DFT results

When Pd₃Pt₃Ta₄ (Cmmm) is calculated with GGA-PBEsol, the average volume per atom is 15.7 Å³ per atom.
When Cd5Se3Te2 (R3m) (+0.75% uniaxial strain along [0001]) is calculated with GGA-PBEsol, the average volume per atom is 30.5 Å³ per atom.